First-principles data

an O-vacancy complex with 2 N in place of 2 neighboring O, near the interface between amorphous Al2O3 and the amorphous InGaZnO4 beneath it (0.2 Å from interface 1 on the amorphous InGaZnO4 side) was studied in TASK (remark: one site in one model; a metastable level in HSE06; the same calculation in HSE06 missed its lab check), where its transition level above valence band of amorphous InGaZnO4 (+1/0) equals 0.78 eV and its transition level above valence band of amorphous InGaZnO4 (-1/-2) equals 2.27 eV.
The reaction C4H9S* + H2 → BuSH + H* at a full inhibitor layer of butanethiol (bound by BuSH → C4H9S* + ½ H2; 6.1 per nm²) on clean (111) surface of copper (1.48 nm² surface unit cell, gas-phase pressure of 10 Pa) was studied in transition-state theory on rev-vdW-DF2//r2SCAN+rVV10 (remark: r2SCAN+rVV10 missed its lab check on layers' densities and losses), where its Arrhenius activation energy of desorption of the gaseous product (250 °C) equals 0.64 eV and its log10 of the rate constant of desorption of the gaseous product in s⁻¹ (250 °C) equals 11.7.
Within r2SCAN+rVV10, ZnCl2 adsorbed on hydroxylated wurtzite ZnO(0001), with 5.6 bridging OH per nm² (coverage 0.92 per nm², intact) (remark: the slab has an unscreened polarization field; a bond of the surface opens) is found to have a deformation energy of the surface of 1.68 eV, a deformation energy of the adsorbate of 1.58 eV, an interaction energy of the deformed adsorbate and surface of -6.08 eV, a nonlocal dispersion term of the adsorption energy of -0.23 eV, a zero-point energy change on adsorption of 0.02 eV and a highest harmonic wavenumber of the adsorbate of 375 cm-1.
the ligand redistribution Al(CH3)2Cl(g) + AlH3(g) → AlH(CH3)Cl(g) + AlH2(CH3)(g) was studied in collision-limit rate theory on ωB97M-V//ωB97X-D3(BJ) (remark: not checked against measurements; no saddle was found, and the real rate may be far lower; the pair may be trapped as a complex), where its log10 of an upper bound on the rate constant in cm³ molecule⁻¹ s⁻¹ (100 °C, high-pressure limit) equals -9.4, its log10 of an upper bound on the rate constant in cm³ molecule⁻¹ s⁻¹ (200 °C, high-pressure limit) equals -9.4, its log10 of an upper bound on the rate constant in cm³ molecule⁻¹ s⁻¹ (300 °C, high-pressure limit) equals -9.3 and its log10 of an upper bound on the rate constant in cm³ molecule⁻¹ s⁻¹ (400 °C, high-pressure limit) equals -9.3.
interstitial H in amorphous InGaZnO4 of low density (4.75 g/cm³) (168-atom sample no. 7, Fermi level at the conduction band minimum, against ½H2) was studied in hybrid DFT (HSE06) (remark: a learned potential made the glass; not checked against measurements), where its formation energy at the most stable site (charge +1) equals -1.04 eV and its formation energy at the most stable site (charge -1, counting only the hydride at -1) equals 0.23 eV.
Chromium in an interstitial position (Cr(i)) in 2H-tungsten diselenide was studied in DD-RSH-CAM, where its distance from the Cr atom to its nearest neighbour, Se (charge +2) equals 2.55 Å, its distance from the Cr atom to its nearest neighbour, Se (charge +1) equals 2.60 Å and its distance from the Cr atom to its nearest neighbour, Se (charge 0) equals 2.59 Å.
Within DFT (r2SCAN), a free-standing 0.72 nm thick (0001) film of tantalum nitride (#187) (5 atomic layers, Ta-terminated on both sides, ordered Cl adlayer of 6.7 atoms/nm² on the top surface, T = 300 K, transport along [1-100]) (remark: not checked against measurements; a slightly lower magnetic state may exist; the adsorbed atoms are so close that they probably repel and overlap) is found to have a ballistic conductance per width (Fermi level shifted by -0.2 eV) of 6.72 G₀/nm, a ballistic conductance per width (Fermi level shifted by -0.1 eV) of 5.71 G₀/nm, a ballistic conductance per width (Fermi level shifted by +0.1 eV) of 3.55 G₀/nm and a ballistic conductance per width (Fermi level shifted by +0.2 eV) of 2.79 G₀/nm.
The reaction O-H* + SiMe3Cl → O-SiMe3* + HCl (SiMe3Cl = chlorotrimethylsilane) on methylated amorphous SiO2 as a model for SiOCH, with 2.8 Si–CH3 nm⁻² and 1.4 OH nm⁻² (A = 1.45 nm² per cell) was studied in rev-vdW-DF2//r2SCAN+rVV10 (remark: not checked against measurements; one patch of a glass that a learned potential made; the slab may have a lower form), where its reaction energy (from the separated reactants to the adsorbed products) equals -0.60 eV, its reaction energy (from the separated reactants to the separated products) equals -0.28 eV and its desorption energy of the gaseous product equals 0.32 eV.
[MoCl(OH)3(H2O)2](aq) (distorted octahedral, triplet) was studied in B3LYP-D4/C-PCM with no outer waters, where its O-H bond length of the most positive H equals 0.973 Å, its zero-point energy equals 235.8 kJ/mol and its coordination number of Mo equals 6.
Within r2SCAN+rVV10 on rescaled rev-vdW-DF2 geometries, Ta in place of one Mo atom 2.4 Å below the Si-terminated hexagonal MoSi2(10-11) surface (remark: the same calculation in rev-vdW-DF2 missed its lab check on pure metals) is found to have a substitution energy (Ta taken from solid Ta, Mo returned to solid Mo) of 0.30 eV and a segregation energy (from the like site 4.6 Å deep, negative if this site is favored) of 0.21 eV.
Within PBE0-D3(BJ)//ωB97X-D3(BJ), the gas-phase dissociative ionization e⁻ + GeCl2(PH3) → GeCl2 + PH3⁺ + 2 e⁻ (remark: not checked against measurements) is found to have a thermochemical threshold energy at 0 K of 10.20 eV.
the (11-20) 180° domain wall in wurtzite GaN (a-plane (armchair) inversion domain boundary, -4% basal-plane biaxial strain) was studied in HSE06 on r2SCAN+rVV10 geometries (remark: not checked against measurements; small changes of the gap are unreliable), where its theoretical band gap (of a single domain, on the supercell's k-mesh) equals 3.33 eV, its theoretical band gap (with the walls, on the supercell's k-mesh) equals 3.46 eV, its valence band edge relative to a single domain's equals -0.03 eV and its conduction band edge relative to a single domain's equals 0.10 eV.
Within optB88-vdW//rev-vdW-DF2, the reaction Al(C2H5)2(acac)* → Al(C2H5)(acac)* + C2H5* on Al/Ni-terminated NiAl(110) (acac: acetylacetonate) (remark: this method puts whole depositions too far uphill) is found to have a reaction energy (each species adsorbed separately) of -0.12 eV.
gaseous Ga(CF3)2 (name: bis(trifluoromethyl)gallium) was studied in ωB97X-D3(BJ), where its Hirshfeld charge on the Ga atom equals 0.41 e, its Hirshfeld charge on each trifluoromethyl ligand equals -0.21 e, its Hirshfeld spin population on the Ga atom equals 0.70 and its Hirshfeld spin population on each trifluoromethyl ligand equals 0.15.
Within scalar-relativistic r2SCAN, an isolated system of one neutral silicon atom and one neutral mercury atom (pair potential normalized to the Coulomb repulsion of the bare nuclei, lowest electronic state obtained) (remark: not checked against measurements) is found to have a screening function (1.2 Å apart) of 0.00404, a screening function (1.3 Å apart) of 0.00283, a screening function (1.4 Å apart) of 0.00198, a screening function (1.5 Å apart) of 0.00136, a screening function (1.6 Å apart) of 0.000913 and a screening function (1.8 Å apart) of 0.000352.
Within r2SCAN+rVV10, the band of the antisymmetric deformation of CH3 bonded to Si (6 modes per cell) at the reacting site after the step C-H* + SiMe3(NMe2) → C-SiMe3* + HNMe2 on H-terminated diamond(111) (one H per surface C atom) (in-plane cell area of 0.9 nm²) (remark: not checked against measurements; the product may have lower forms) is found to have an infrared intensity (per cell, field normal to the surface) of 5.0 km/mol.
The reaction Hf(NMe2)4 → C8H23HfN4* + H* (by C-H scission; Hf(NMe2)4 = tetrakis(dimethylamido)hafnium) at a full inhibitor layer of CF3COOH (bound by CF3COOH → C2OF3* + O* + ½ H2; 3.4 per nm²), less one molecule per cell, on bare W(110) (1.48 nm² cell) was studied in r2SCAN+rVV10, where its reacting C-H distance at the transition state equals 1.46 Å, its reacting H-W distance at the transition state equals 3.02 Å and its reacting C-W distance at the transition state equals 3.11 Å.
Within r2SCAN+rVV10 with PBEsol's Born charges and ε∞, TiO2 in the rutile structure with Al on 2 of the Ti sites and 1 O site left vacant in 16 formula units (one special quasirandom structure, stress-free, Cm, axes referred to ideal rutile with a ≤ b, single-domain state at 0 K, strain held fixed) (remark: this method missed its lab check; the cell is polar, so this may be a frozen ferroelectric's response; undoped rutile TiO2 comes out much too soft) is found to have a mean static permittivity of 158, a static permittivity along a of 152, a static permittivity along b of 152 and a static permittivity along c of 171.
Dissolved Li in titanium trialuminide (#139) (rich limits from the elemental reference phases or the onset of spontaneous vacancy formation, neglecting secondary compound phases) was studied in DFT (r2SCAN) (remark: this method missed its lab check; this route is in doubt), where its equilibrium activation energy of diffusion by Al vacancies, from its most stable site (Ti-rich) equals 2.98 eV and its equilibrium activation energy of diffusion by Al vacancies, from its most stable site (Al-rich) equals 4.84 eV.
Within scalar-relativistic Hartree-Fock, an isolated system of one neutral chlorine atom and one neutral cadmium atom (lowest state identified, spin-unrestricted SCF) (remark: unlike r2SCAN's) is found to have a net number of unpaired spins (0.4 Å apart) of 3.
Within PBEsol + Boltzmann transport with a constant mean free path, Pt2Ga (#51) (r2SCAN-optimized geometry with lattice parameters b < c < a) (remark: the same calculation in r2SCAN missed its lab check) is found to have an apparent carrier density from the size of the mean Hall coefficient at 295 K of 0.494 ×10²² cm⁻³ and a Hall mobility at 295 K per nm of mean free path of 2.24 cm²/(V s).
Within r2SCAN+rVV10, layered hexagonal (held flat) GaN with Sc on 41.7% of the cation sites (clamped to the wurtzite phase's (0001) plane at -3% biaxial strain, one quasi-random Ga28Sc20N48 cell) is found to have a volume per cation site of 23.25 Å³, a c/a ratio of 1.589 and a mean in-plane stress (positive if tensile) of -33.7 GPa.
a substitutional H on an O site in amorphous indium gallium oxide (In/Ga = 1/5) (H sitting 1.58 Å from the Ga it is bonded to, first O neighbour of H at 2.45 Å, defect in the -1 charge state) was studied in DFT (r2SCAN) (remark: a learned potential made the glass; this method's wavenumbers just missed their lab check), where its highest harmonic wavenumber of H equals 1811 cm-1 and its Bader charge of H equals -0.42 e.
In experiments on WSi2 (I4/mmm), the work function is 4.62 eV. The (001) facet of tungsten disilicide (#139) (outer planes as cut: Si/W/Si/Si at depths of 0.0/1.3/2.6/3.9 Å, axes: 3.2 × 3.2 × 7.9 Å) was studied in rev-vdW-DF2 (remark: not checked against measurements), where its work function equals 4.69 eV.
monoclinic HfO2, space group P21/c, with Ce substituted on 6.25% of the cation sublattice (coherent with the (111) plane of the polar phase at +2% biaxial strain, in its own most stable orientation, one SQS supercell (Hf30Ce2O64)) was studied in r2SCAN+rVV10 (remark: not checked against measurements), where its energy relative to the polar Pca21 film equals -5.2 meV per formula unit.
SH⁻ formation from Hf(SH)3 by gas-phase DEA with loss of neutral Hf(SH)2 was studied in PBE0-D3(BJ)//ωB97X-D3(BJ) (remark: not checked against measurements), where its thermochemical threshold energy at 0 K equals 1.80 eV.
magnesium- and zirconium-codoped wurtzite GaN, with 12.5% and 12.5% of cation sites occupied, respectively (fully relaxed, single Ga36Mg6Zr6N48 SQS) was studied in DFT (PBEsol) (remark: not checked against measurements), where its electromechanical coupling kt² equals 8.4 %.
Within DFT (PBEsol), calcium-doped tetragonal Hf0.5Zr0.5O2 (space group P42/nmc) with Ca on 3.12% of its cation sites and compensating vacancies on 1.56% of its O sites (coherent with the (111) plane of the polar phase at -3% biaxial strain, in its own most stable orientation, one SQS supercell (Zr16Hf15CaO63)) (remark: the same calculation in r2SCAN+rVV10 missed its lab check; the tetragonal cell is distorted, and is tetragonal only on average) is found to have a mean static permittivity (at fixed strain) of 21.8, a static permittivity normal to the film (at fixed strain, with its fourfold axis at about 55° to the film's normal) of 18.3, a lowest principal static permittivity (at fixed strain) of 17.2, a middle principal static permittivity (at fixed strain) of 20.7 and a highest principal static permittivity (at fixed strain) of 27.5.
orthorhombic Pca2₁ ZrO2 ((111) film, biaxial strain ε = -1%, uniform switching, tetragonal pathway) was studied in r2SCAN+rVV10, where its volume per cation site (at the transition state) equals 33.73 Å³ and its theoretical band gap (at the transition state) equals 4.72 eV.
Within scalar-relativistic MP2, an isolated system of one neutral scandium atom and one neutral palladium atom (b = 0 trajectory on the lowest electronic state found, as a function of relative translational energy) (remark: not checked against measurements; far from CCSD(T), as second order isn't enough) is found to have a distance of closest approach (at 10 eV) of 1.437 Å.
Within B2GP-PLYP-D3(BJ)//ωB97X-D3(BJ), the gas-phase EI fragmentation pathway IrOBr3 + e⁻ → IrBr3 + O⁺ + 2e⁻ (remark: not checked against measurements) is found to have a thermochemical threshold energy at 0 K of 18.08 eV.
Within r2SCAN on HSE06 geometries, a silicon monovacancy neighboring fluorine replacing carbon (V(Si)–F(C)) in 4H-silicon carbide (#186) (4H polytype, charge -2, spin 1/2, on the hexagonal site of Si and the quasi-cubic site of C, about C1 symmetry, nucleus: Si with 4 C at 1.83 to 1.91 Å, 1.83 Å from the atom with the most spin) (remark: the isotropic part lacks core polarization) is found to have an isotropic ²⁹Si hyperfine coupling a of 30.5 MHz and an axial ²⁹Si hyperfine coupling b (A∥ = a + 2b) of 0.65 MHz.